Q: What does GGA-PBEsol give for Ti3Nb3Pd2 [No. 155]?
A: The formation energy is -0.31 eV/atom.

Task: estimate the MACE-MPA-0 (machine-learned potential) result for CdHgSn2S4 [No. 121].
Answer: formation energy -0.26 eV/atom

Q: What does HSE give for Cs3K3Sb2 [R-3m]?
A: The formation energy is -0.28 eV/atom.

Q: What does PET-OMat-S (machine-learned potential) give for Y2ErZn6Al6 [No. 69]?
A: The formation energy is -0.40 eV/atom.